DFT results

compound	symmetry	case	functional	remark	result	measured
ZrTaSnS6	Cm	-	r²SCAN+D3(BJ)	-	E_form -1.19 eV atom⁻¹	-
cubic W₇Ni	Im-3m	-	hybrid DFT (HSE06)	-	lowest zone-centre optic mode frequency (negative when imaginary) 40.58 cm^-1	-
cubic Ag₃Zn	Pm-3m	-	DFT-PBEsol	-	crystal density 10.10 g cm⁻³; mean nearest-neighbour (NN) spacing 2.828 Å; a-axis length 3.999 Å; average of the 12 shortest interatomic distances from the Zn site 2.828 Å	-
orthorhombic Pb₂GeHgTe₄	Cmmm	lattice parameters set to Pb₂SnHgTe₄ values	DFT-PBEsol	-	calculated band gap 0.00 eV	-
tetragonal Ba₂CaRuSe₆	I4/m	under biaxial strain of -1.2% in the (001) plane	hybrid DFT (HSE06)	-	magnetic moment per atom 0.00 μ_B/atom	-
monoclinic PbHfSiO₅	C2/c	lattice parameters set to CaHfSiO₅ values	SCAN0	-	calculated band gap 5.45 eV	-
monoclinic YTiTa₂O₈	P2	-	SevenNet-0 (machine-learned potential)	-	lowest zone-centre optic mode frequency (negative when imaginary) 86.83 cm^-1	-
Na2LaYSe4	P2/m	-	TPSSh	-	calculated direct band gap 2.675 eV	-
tetragonal Ba₃Mn₂S₆	I4/mmm	ISPIN = 1	DFT (r2SCAN)	-	mean density of states in a window of roughly ±0.4 eV centred on E_F 1.104 states/eV per atom	-
B3 zinc oxide	-	[110], [001] shear strain component = +3.38%	DFT (r2SCAN)	-	median of the energy distribution of optical transitions 7.921 eV; E_strain 2.919 meV atom⁻¹; shear stress τ 2.234 GPa	-
B2 cobalt aluminide	Pm-3m	-	vdW-DF-cx	-	mean density of states in a window of roughly ±0.2 eV centred on E_F 0.471 states/eV per atom; mean Fermi velocity ⟨v_F⟩ 2.797 10⁵ m/s; arithmetic mean of the Voigt and Reuss shear moduli 116.3 GPa; Hill-averaged Young's modulus 289.8 GPa; elastic stiffness c11 296.4 GPa; elastic stiffness c12 136.8 GPa	Young's modulus = 300 GPa (B2, 250 K)
Pt10CuNi	P2/m	-	DFT (r2SCAN)	doubtful	magnetic moment per atom 0.17 μ_B/atom	-
vysotskite (palladium sulfide)	P4₂/m	uniaxial [100] strain of +1.2%	DFT-PBEsol	-	E_strain 0.679 meV atom⁻¹; uniaxial stress σ (positive in tension) 1.127 GPa	-
trigonal Sn₉Si₂C	P3m1	uniaxial [1-100] strain of -2.4%	PET-MAD-S 1.6 (machine-learned potential)	-	volume per atom 29.0 Å3/atom	-
orthorhombic Ag₄Co	Ibam	uniaxial [100] strain of -0.75%	optB88-vdW	-	mean density of states in a window of roughly ±0.2 eV centred on E_F 0.723 states/eV per atom; spin polarization near the Fermi level -59.95 %; largest on-site spin moment 1.551 μ_B	-
trigonal germanium carbide	P3m1	-	GFN1-xTB (tight binding)	without LO-TO splitting	maximum zone-center phonon frequency (no LO-TO splitting) 679 cm^-1	-